Computed values

Compound	Space group	Method	Remark	Result
FeB4O7	P2_1/m, #11	r²SCAN+U	-	C11 406 GPa; C12 124 GPa; C13 175 GPa; C22 421 GPa; C23 137 GPa; C33 375 GPa
AgZn2MnS4	I-42m, #121	r2SCAN	-	C11 78.4 GPa; C12 65.5 GPa; C13 61.8 GPa; C33 96.5 GPa; C44 27.7 GPa; C66 28.3 GPa
Sb2O2(SO4)	P2_12_12, #18	r²SCAN+rVV10	-	C44 9.4 GPa; C55 16.1 GPa; C66 31.4 GPa
La3SnO	C2/m, #12	r²SCAN+rVV10	-	C11 90.4 GPa; C12 4.9 GPa; C13 45.9 GPa; C22 93.4 GPa; C23 48.4 GPa; C33 95.9 GPa
AgBi(SeO4)2	I-4, #82	r2SCAN	elastically unstable	C11 133 GPa; C12 107 GPa; C13 70.8 GPa; C33 128 GPa; C44 26.0 GPa; C66 38.6 GPa
black zinc diphosphide	-	r2SCAN	-	C46 5.7 GPa
LaRhGe3	I4mm, #107	r2SCAN	-	C11 182 GPa; C12 62.8 GPa; C13 72.2 GPa; C33 172 GPa; C44 48.7 GPa; C66 49.9 GPa
Ba4GaSn	P-1, #2	r2SCAN	-	C44 9.6 GPa; C55 9.9 GPa; C66 9.3 GPa; C14 1.5 GPa; C15 -3.7 GPa; C16 -2.6 GPa
CuU3O10	P-1, #2	r2SCAN	-	C11 133 GPa; C12 77.1 GPa; C13 74.8 GPa; C22 146 GPa; C23 95.0 GPa; C33 183 GPa
Pb2Cd3(SeO3)4I2	P2/c, #13	r2SCAN	-	C11 51.5 GPa; C12 28.1 GPa; C13 16.5 GPa; C22 82.3 GPa; C23 21.6 GPa; C33 43.1 GPa
BaCuIn2Ge	I4mm, #107	r2SCAN	-	C11 88.5 GPa; C12 36.5 GPa; C13 37.6 GPa; C33 93.9 GPa; C44 40.0 GPa; C66 36.9 GPa
MgPd2As	Pnma, #62	r2SCAN	-	C11 134 GPa; C12 91.9 GPa; C13 90.9 GPa; C22 226 GPa; C23 97.4 GPa; C33 146 GPa